First-principles data

formula & space group & case & theory & conduction band minimum below the vacuum level [eV] \\
\hline
V2Sn3S10 & C2/m & two-dimensional (2D) nanosheet, 2-layer & rVV10 & 6.2 \\
Ba3Zn2P4 & C2/m & (010) slab, 8.6-Å-thick slab & HSE03 & 2.4 \\
Li2HgSiSe4 & I-42m & (100) slab, 5.7-Å-thick slab & HSE06 & 3.8 \\
Cs3GaF6 & R-3 & (11-20) slab, 6.7-Å-thick slab & PBEsol & 1.4 \\
Cd5SSe2Te2 & Cm & (010) slab, 8.8-Å-thick slab & HISS & 3.8 \\
MgCdZnTe3 & Imm2 & (010) surface, 8.9 Å film & LDA & 3.8 \\
Nb2O3 & R-3 & (0001) surface, 9.6 Å film & HSE06 & 4.2 \\
CdAlCl4 & P-1 & two-dimensional (2D) nanosheet, layer number N = 1 & LDA & 3.8 \\